DFT results

compound	symmetry	functional	ruthenium 4d occupation number per atom	EF-referenced center of mass of the occupied Ru 4d partial DOS [eV]	oxygen 2p occupation number per atom	EF-referenced center of mass of the occupied O 2p partial DOS [eV]
Ca₃Ru₂O₇	P2/c	r2SCAN meta-GGA	5.9	-4.20	5.1	-4.43